{"formula": "PaRuGa2", "sg": "P21/m", "xc": "r2SCAN", "density of states at the Fermi level with spin-orbit coupling [per eV per atom]": 0.69}
{"formula": "orthorhombic Y₅Ni₂Te₂", "sg": "Cmcm", "xc": "r2SCAN+rVV10", "average imaginary part of the interband relative permittivity (800–2500 nm)": 26}